Computed values

formula, space group, functional, remark, net spin moment [μB/atom]
orthorhombic LiCaRu₄P₄, Cmmm, r2SCAN meta-GGA, -, 0.00
LiIr2Al, Fm-3m, r2SCAN meta-GGA, -, 0.00
hexagonal ScRuSi, -, r2SCAN meta-GGA, -, 0.00
monoclinic NpGeAs, P2₁/m, r2SCAN meta-GGA, -, 1.32
Hf2N2Po, C2/c, r2SCAN+rVV10, -, 0.00
Th3Si2, P4/mbm, r2SCAN meta-GGA, -, 0.00
monoclinic hafnium triselenide, P2₁/m, vdW-DF-cx, -, 0.00
hexagonal Tl₂ThF₆, P-62m, r2SCAN meta-GGA, -, 0.00
orthorhombic KP₄N₇, Pmn2₁, r2SCAN meta-GGA, -, 0.00
cubic EuYAl₄, F-43m, r2SCAN meta-GGA, -, 0.00
monoclinic Be₂PO₃(BO₃), P2₁, r2SCAN meta-GGA, -, 0.00
monoclinic Li₃TcO₅, C2/m, r2SCAN+rVV10, -, 0.00
tetragonal TbHfNi₂Sb₂, P-4m2, r2SCAN meta-GGA, 4f moments left out, 0.00
tetragonal NaSrSb, P4/nmm, r2SCAN meta-GGA, -, 0.00
rhombohedral calcium ferrate(IV), R-3c, r2SCAN+U, -, 0.80
orthorhombic MgHF, Pmn2₁, r2SCAN+rVV10, -, 0.00
MnP-type iridium monosilicide, Pnma, r2SCAN meta-GGA, -, 0.00
monoclinic Ta₃Ir₂Pd₇, C2/m, r2SCAN meta-GGA, -, 0.00
CaY2Cu3Si3, Amm2, r2SCAN meta-GGA, -, 0.00
orthorhombic niobium diphosphide, Cmc2₁, r2SCAN meta-GGA, -, 0.00
trigonal CaCo₂Al₄Si₃, P-3m1, r2SCAN meta-GGA, -, 0.00
tetragonal HfV₂N, P4/nmm, r2SCAN+rVV10, -, 0.00
orthorhombic NaScHfO₄, Pnma, r2SCAN meta-GGA, -, 0.00
W2TcSn, Fm-3m, r2SCAN+rVV10, -, 0.00